DFT results

Tl4SnTe3 in I4/mcm; r2SCAN+rVV10; Tl 6s orbital occupancy per atom 1.8; Tl 6s-band center vs. VBM (occupied states) -5.34 eV; Tl 6p orbital occupancy per atom 1.2; Sn 5s orbital occupancy per atom 1.9; Sn 5s-band center vs. VBM (occupied states) -6.26 eV; Sn 5p orbital occupancy per atom 1.8
Na3LiZr3Se8 in R-3m; r2SCAN + SOC; spin-orbit-induced spin splitting in the valence band 0.00 meV; k-linear spin-splitting coefficient of the valence band 0.00 eV Å; energy separation of the spin-split conduction bands 0.00 meV; conduction-band spin-splitting coefficient α 0.00 eV Å
Sc3In2Se6 in C2/m; r2SCAN+rVV10; stiffness coefficient c11 92.1 GPa; stiffness coefficient c12 24.2 GPa; stiffness coefficient c13 23.6 GPa; stiffness coefficient c22 92.1 GPa; stiffness coefficient c23 23.8 GPa; stiffness coefficient c33 79.5 GPa
Rb4DyHo3Se8 in R-3m; r2SCAN+rVV10; DOS effective mass m_d* of the conduction band 1.3 m₀; conduction-band effective DOS at 300 K 3.7e+19 per cm³; energy distance from the lowest conduction band to the next 0.00 eV; valence-band hole effective mass 0.69 m₀; valence band DOS mass 1.4 m₀; effective density of states at the valence band edge at 300 K 4.2e+19 per cm³
Rh5PdZn6 in No. 65; r2SCAN; spectral extent of optical hyperbolicity 0.00 eV; mean imaginary dielectric constant ε₂ due to interband transitions at wavelengths of 800 to 2500 nm 17
CuZn2Ta2O8 in C2/c; r2SCAN; heat of formation -2.26 eV atom⁻¹
orthorhombic Ni2Si; r2SCAN; Si-site V_zz 3.06 ×10²¹ V/m²; EFG asymmetry parameter η at the Si site 0.27
Hf5Zr2Co2Pd in P4/mbm; r2SCAN; CIELAB lightness L* 78; color coordinate a* -1; b* value 1; C*_ab 1
EuLuAgTe3 in No. 63; r2SCAN+rVV10 shifted to the HSE06 gap; refractive index extrapolated to infinite wavelength 2.88; ε_∞ 8.27; n(589 nm) 3.06; long-wavelength Δn 0.071; refractive-index anisotropy at 589 nm 0.092; E_onset (direct absorption, α = 1/μm) 1.45 eV
FeCoNiAl in No. 216; r2SCAN; heat of formation -0.38 eV atom⁻¹
Cs3LaNp2Te6 in No. 12; r2SCAN+rVV10; energy offset ΔE to the next same-spin valence band 0.08 eV
Zr12CuIn3 in No. 123; r2SCAN; bulk modulus B 100 GPa
In4Se3 in No. 58; r2SCAN+rVV10; average QTAIM charge of In 0.68 e; average QTAIM charge of Se -0.90 e
NiNb4Se8 in No. 194; HSE06; calculated band-gap energy 0.17 eV
CsBiSiS4 in P21/c; r2SCAN+rVV10; Cs 5p orbital occupancy per atom 6.0; Cs 5p-band center vs. VBM (occupied states) -7.37 eV; Bi 6s orbital occupancy per atom 2.0; Bi 6s-band center vs. VBM (occupied states) -9.41 eV; Bi 6p orbital occupancy per atom 2.1; Si 3p orbital occupancy per atom 2.2
FeAuAl2 in No. 123; r2SCAN; bulk modulus B 142 GPa
K3Ca2TcO6 in No. 12; r2SCAN; heat of formation -2.21 eV atom⁻¹
CsPbMoF6 in Imma; HSE06; largest magnitude of the magnetisation integrated over one Mo-centred atomic sphere 1.72 Bohr magnetons
Eu2O2(CN2) in No. 164; r2SCAN (remark: elastically unstable); crystallographic density D_x 6.05 g/cm3
AcZn2AlSi in No. 44; r2SCAN; bare plasma frequency ω_pl 3.42 eV; √⟨v_F²⟩ 6.20 ×10⁵ m/s; ρ·λ 27.6 ×10⁻¹⁶ Ω m²; smallest principal plasma frequency 2.38 eV; ħω_p (max) 3.92 eV; ρλ product along the best axis 21.6 ×10⁻¹⁶ Ω m²
Ag2In2Ga in C2/m; r2SCAN; DOS at the Fermi level 0.33 per eV per atom
VFeRh2 in No. 139; r2SCAN; shortest Fe–Rh bond length 2.62 Å; shortest V–Rh bond length 2.62 Å
YTa6C3S6 in C2/m; r2SCAN; DOS at the Fermi level 0.23 per eV per atom
Sc4Te5S in C2/m; r2SCAN+rVV10; mean Bader atomic volume of scandium 11.6 Å³; mean Bader atomic volume of tellurium 40.2 Å³; mean Bader atomic volume of sulfur 28.7 Å³